Density: theory against experiment

SrTb2S4 (Pnma): calculated: r2SCAN+rVV10 5.19 g/cm³; r2SCAN 5.11 g/cm³ | expt.: 5.16 g/cm³ (CaFe2O4 type, X-ray density)
NpI3 (Cmcm): calculated: rVV10 6.742 g/cm³; r2SCAN+rVV10 6.79 g/cm³ | expt.: 6.82 g/cm³ (298 K)
hexagonal CrSi2: calculated: r2SCAN 5.167 g/cm³; PBEsol 5.167 g/cm³; PBE 5.04 g/cm³ | expt.: 4.94 g/cm³; 5 g/cm³ (300 K); 4910 kg/m³, or 4.91 g/cm³ (C40)
Pb4FeSb6S14 (P21/c): calculated: r2SCAN 5.48 g/cm³ | expt.: 5.63 g/cm³ (jamesonite, directly measured); 5.67 g/cm³ (jamesonite); 5.7 g/cm³ (jamesonite); 5.679 g/cm³ (jamesonite, calculated from lattice constants, X-ray)
LaTe3 (Cmcm): calculated: r2SCAN 6.49 g/cm³; rev-vdW-DF2 6.74 g/cm³; r2SCAN+rVV10 6.7 g/cm³; PBE+D3(BJ) 6.957 g/cm³; vdW-DF3-opt2 6.79 g/cm³; r2SCAN+D4 6.64 g/cm³; vdW-DF-cx 6.9 g/cm³; optB86b-vdW 6.76 g/cm³ | expt.: 6.88 g/cm³ (orthorhombic (pseudotetragonal))
CoTe2 (Pnnm): calculated: PBEsol 8.297 g/cm³; LDA 8.49 g/cm³ | expt.: 8 g/cm³ (marcasite, from X-ray cell)
barite-type SrSO4: calculated: HSE06 3.9 g/cm³; r2SCAN+rVV10 4.04 g/cm³; r2SCAN 3.96 g/cm³ | expt.: 4 g/cm³ (celestine); 3.96 g/cm³ (α, rhombic, 293 K); 3.972 g/cm³ (celestite, 299 K, X-ray)
cubic NaClO3: calculated: PBE 2.34 g/cm³; r2SCAN 2.53 g/cm³; HSE06 2.437 g/cm³; PBEsol 2.511 g/cm³ | expt.: 2.49 g/cm³ (FeSi type)